Computed values

r²SCAN + Landauer transport gives C at the Σ3 (111)[1$\bar{1}$0] STGB of W (bcc) (interstitial, 1.44 solute atoms/nm²) (remark: this method missed its lab check on pure metals' clean boundaries; may not be converged) a Δγ$_{GB}$ (specific resistance change from the clean GB) of -0.11 fΩ m², a specific resistance (resistance × area) of 1.36 fΩ m², an electron reflection coefficient R (mean) of 53.5 % and a specific Landauer conductance (per unit area) of 0.3930 ×10¹⁵ S/m². rev-vdW-DF2 gives the surface reaction CH(ads) + O(ads) → OH(ads) + C(ads) on Ru(10$\bar{1}$1) (remark: this method missed its lab check) an activation barrier from reactants adsorbed at infinite separation of 1.87 eV. r²SCAN+rVV10 gives a Cl atom (bonded to Mo, and to Mo of the surface; one of 2 alike) of intact adsorbed MoCl5 on bare Mo(110) surface (surface coverage 0.89 nm⁻²) (remark: may be in another magnetic state; at best metastable, as a reacted form is lower) a bond length d(Cl-Mo) of 2.48 Å, an adsorbate–substrate bond distance d(Cl–Mo) of 2.41 Å and a height h above the top non-H atom of the adsorbate-free slab of 2.5 Å. LDA predicts that ZrO$_2$ (polar orthorhombic Pca2₁) doped with Ga on 6.25% of the cation sublattice and charge-balanced by vacancies on 1.56% of O sites (ε$_{biax}$ = -2%, (001) film, one Zr$_{30}$Ga$_2$O$_{63}$ SQS, monodomain, axes: 1 long, 3 along P (P = 0 in fluorite)) (remark: not checked against measurements) has a C$_{11}$ of 411 GPa, a C$_{22}$ of 410 GPa, a C$_{33}$ of 430 GPa, a C$_{23}$ of 159 GPa, a C$_{13}$ of 141 GPa and a C$_{12}$ of 201 GPa. transition-state theory on HSE06-D3(BJ)//r²SCAN+rVV10 gives the reaction O-H* + Ru(EtCp)2 → O-Ru(EtCp)* + EtCpH (Ru(EtCp)2 = bis(ethylcyclopentadienyl)ruthenium) at a full inhibitor layer of aniline (bound by aniline + OH* → C6H6N* + H2O; 4.5 per nm²) on amorphous Al$_2$O$_3$ surface with an OH density of 7.2 nm⁻² (10 Pa gas pressure, 1.11 nm² cell) (remark: not checked against measurements; from a constrained structure, not a true saddle; one patch of a glass that a learned potential made; the final products' energy is unknown; the slab has a lower form; with estimated vibrations) a log10 of the net rate per site in s⁻¹ at 150 °C, ignoring competing reactions of -109.2, a log10 of the net rate per site in s⁻¹ at 250 °C, ignoring competing reactions of -88.8 and a log10 of the net rate per site in s⁻¹ at 350 °C, ignoring competing reactions of -74.9. r²SCAN with HSE06 band edges gives interstitial Cl in rutile GeO2 in P42/mnm (remark: a lower state may be missing; a charge may not be stable; the host's gap may be too narrow) a (2+/+) double donor level above the valence band of 1.23 eV and a (2+/+) double donor level below the conduction band of 2.53 eV. scalar-relativistic MP2 predicts that a free pair of neutral magnesium and tellurium atoms (lowest-energy electronic solution found, vs. two non-interacting atoms) (remark: not checked against measurements) has an energy relative to the separated atoms at R = 0.2 Å of 11010.4 eV, an energy relative to the separated atoms at R = 0.25 Å of 6790.5 eV, an energy relative to the separated atoms at R = 0.3 Å of 4518.6 eV, an energy relative to the separated atoms at R = 0.35 Å of 3153.0 eV, an energy relative to the separated atoms at R = 0.45 Å of 1613.9 eV and an energy relative to the separated atoms at R = 0.5 Å of 1193.7 eV. ωB97M-V/C-PCM//B3LYP-D4 predicts that Si-O scission by H$_2$F$_3$⁻(aq) in Si(CH$_3$)$_3$-OSi(OH)$_3$ (silylated oxide/low-k cluster model) (1 M etchant, +3 explicit H2O, direct reaction, no adduct formed) (remark: this method missed its lab check) has a ΔG(separated reactants → reactant complex) at 25 °C of 16.8 kJ mol⁻¹, a free energy of activation for Si–F bond formation with Si–O bond cleavage and 2 hydrogen transfers at 25 °C, measured from the isolated reactants of 86.5 kJ mol⁻¹ and a Gibbs free energy of the product complex relative to the separated reactants at 25 °C of 16.5 kJ mol⁻¹. r²SCAN+rVV10 gives a free-standing (111) film of 5 cation layers cut from polar orthorhombic (Pca21) ZrO2 (polar axis c, in-plane lattice relaxed, with areas as cut, with 1 × (OH⁻ added on the positive face and H⁺ added on the negative face) per 46 Å² cell) (remark: not checked against measurements) an average metal–oxygen bond distance for O bonded to 2 cations at the negatively poled surface of 1.99 Å, an average Bader charge of O bonded to 2 cations at the negative polar face of -1.27 e, an average metal–oxygen bond distance for O bonded to 3 cations at the negatively poled surface of 2.14 Å, an average Bader charge of O bonded to 3 cations at the negative polar face of -1.33 e, an average metal–oxygen bond distance for O bonded to 4 cations at the negatively poled surface of 2.18 Å and an average Bader charge of O bonded to 4 cations at the negative polar face of -1.34 e. ωB97M-V//ωB97X-D3(BJ) gives the gas-phase dissociative electron attachment e⁻ + Si(OMe)2(OtBu) → Si(OMe)2 + OtBu⁻ (remark: not checked against measurements) a thermochemical onset at 0 K of 0.93 eV. r2SCAN predicts that an O atom (neighbours Zn at 1.90 Å (which has 4 O), Zn at 1.94 Å (5 O), Zn at 1.97 Å (4 O); 2.48 Å from the defect) at interstitial H (charge 0; as H on metal; nearest metals Zn at 1.7 Å, Zn at 1.8 Å, Zn at 2.4 Å, Zn at 2.7 Å and Zn at 3.4 Å) in amorphous ternary oxide containing gallium and zinc in a mole ratio of 1 to 5 (remark: a learned potential made the glass; the structure isn't a minimum in HSE06; this form is never the stable one in HSE06) has a s-orbital spin population in the atom's PAW sphere of 0.004 electrons and a p component of the local spin magnetization in the PAW sphere of 0.143 electrons. transition-state theory on rev-vdW-DF2//r²SCAN+rVV10 gives H2 adsorbed on amorphous SiO$_2$ (4.1 OH per nm²) that has undergone O-H* + MoO$_2$Br$_2$ → O-MoO$_2$Br* + HBr (10 Pa gas pressure, 1.45 nm² cell) (remark: not checked against measurements; one patch of a glass that a learned potential made; the slab has a lower form) a log₁₀ of the equilibrium fractional surface coverage of the undissociated molecule at 250 °C, reactions excluded of -7.3. HSE06 predicts that N on O's site with added H near the interface of amorphous Al2O3 on amorphous InGaZnO4 (2.5 Å into the amorphous InGaZnO4 from interface 1) (remark: one site in one model; shallow levels aren't counted; the passivant doesn't stay bonded at the defect; includes a wider rearrangement of the stack) has an equilibrium charge state for E$_F$ = E$_{VBM}$ of a-InGaZnO$_4$ of 4 e and a stable charge state with the Fermi level at the conduction band minimum of a-InGaZnO$_4$ of 0.00 e. ωB97X-D3(BJ) predicts that the gas-phase ligand exchange RhCl(CO)2 + AlH(CH3)2 → RhH(CO)2 + Al(CH3)2Cl has a d(Rh-Cl) for the reacting bond of reactant 1 of 2.24 Å, a MBO(Rh–Cl) for the reacting bond in the first reactant of 0.84, a first reactant's Hirshfeld charge on rhodium of 0.27 e, an internuclear distance of the reacting Al–H bond in the second reactant of 1.59 Å, a Mayer bond order of the reacting Al-H bond in the second reactant of 0.94 and a Hirshfeld charge of the aluminum atom in the second reactant of 0.55 e. r²SCAN on HSE06 geometries gives a Hg atom occupying a Ga lattice site ($\mathrm{Hg_{Ga}}$) in InGaZnO$_4$ (IGZO) in P2/m (Ga and Zn ordered in rows, charge 0, spin 1/2, about Cs symmetry, nucleus: O with 1 Hg at 2.09 Å and 3 In at 2.19 to 2.22 Å, 4.27 Å from the atom with the most spin) (remark: in a test radical the isotropic part was over 25% off the all-electron value) an isotropic ¹⁷O HFCC of -36.7 MHz and an anisotropic part b of the ¹⁷O hyperfine interaction (A∥ = a$_{iso}$ + 2b) of -23.9 MHz. r²SCAN+rVV10 gives AlN (wurtzite), Mg content 8.33% and Si content 8.33% of cation sites ((0001)-oriented film at +1% biaxial strain, single Al$_{40}$Mg$_4$Si$_4$N$_{48}$ special quasirandom structure) an effective coordination number of N of 3.8 and a mean N bond length of 1.889 Å. r2SCAN gives diffusion of the Mo vacancy along the coincidence interface of tetragonal MoSi2(110) with β-Si3N4(0001) (periodic interface cell with 3:1 surface cells, 29.9° between the lattices, Si$_3$N$_4$ strain 3.1% × 2.8%) (remark: this method missed its lab check; an idealized interface) a defect segregation energy, E$_{seg}$, from the MoSi$_2$ bulk to the boundary (negative for attraction) of -2.14 eV. ωB97M-V//ωB97X-D3(BJ) gives the gas-phase dissociation Ru(C6H6)(cod)⁻ → Ru(C6H6)⁻ + cod (cod: 1,5-cyclooctadiene) (remark: not checked against measurements; the ion is at best metastable) a ΔE$_{diss}$(0 K) of 2.76 eV. r2SCAN gives a free-standing 0.62 nm diameter [110] nanowire of CuAl2 in I4/mcm (18 atoms per repeat, as Al12Cu6) (remark: magnetic here, unlike the bulk, perhaps spuriously) an average bond length change upon relaxation from the ideal cut of -2.0 % and a greatest width of the nanowire between atomic centres of 4.7 Å. ωB97M-V//ωB97X-D3(BJ) predicts that gaseous TeO2Br2 (name: dibromodioxotellurium) (remark: not checked against measurements) has an IP_vert of 11.32 eV, an adiabatic ionisation potential (AIP) of 10.66 eV, a vertical electron affinity of 2.53 eV, an adiabatic electron affinity (EA_a) of 3.75 eV and a VDE of the anion of 4.68 eV. HSE06 predicts that zirconium atom replacing molybdenum next to a missing sulfur atom in a free-standing 2H-MoS$_2$ monolayer (remark: such sites, shapes and spins missed their lab check) has a shortest Zr–S interatomic distance at charge +1 of 2.47 Å, a Q$_B$(Zr) at q = +1 of 1.88 e, a shortest Zr–S interatomic distance at charge 0 of 2.46 Å, a Q$_B$(Zr) at q = 0 of 1.85 e, a net spin polarization N_↑ − N_↓ in the -1 charge state of 1 μB and a shortest Zr–S interatomic distance at charge -1 of 2.48 Å. rev-vdW-DF2//r²SCAN+rVV10 gives the reaction SiH2CH3* → SiH2* + CH3* (decomposition of an adsorbed fragment; the group's CH3 moves to a surface Si atom that is three or more bonds from its site, and its Si atom bonds to a surface Ge atom that is two bonds from its site) at the two atoms of one dimer (Si-SiH2CH3 and Si-H) on otherwise clean Si$_{0.5}$Ge$_{0.5}$(001)-(2×1) coherently strained to Si (−2.0% strain) (in-plane supercell area 2.36 nm²) (remark: r2SCAN+rVV10 missed its lab check on barriers; a state with two lone dangling bonds may have a lower, spin-polarized form; one random arrangement of the alloy) an activation barrier from the start of the path of 1.25 eV and a ΔE‡_rev of 1.01 eV. DLPNO-CCSD(T)/CBS//B3LYP-D4 plus ωB97M-V/SMD solvation predicts that the aqueous cleavage of the Si-O bond of Si(OH)3-OH by HF2⁻ (no further explicit waters, etchant at 1 mol/L, associative path) (remark: this method missed its lab check; with so few waters the separated reactants lie too high, so the etchant seems too reactive) has a Gibbs free energy barrier at 25 °C (largest rise from the reactants or any preceding minimum) of 35.5 kJ mol⁻¹ and a log10 of the per-bond transition state theory rate in s⁻¹ at 25 °C in 1 M etchant of 6.6. r²SCAN+SOC + Boltzmann transport predicts that Pt$_8$Ti in I4/mmm (remark: the same calculation in r2SCAN missed its lab check) has an electron-phonon resistivity at 295 K along [100] of 19.8 uOhm cm, a ρ$_{ph}$ along the c axis at 295 K of 16.0 uOhm cm and a phonon-limited electrical resistivity at 295 K, averaged over directions of 18.3 uOhm cm.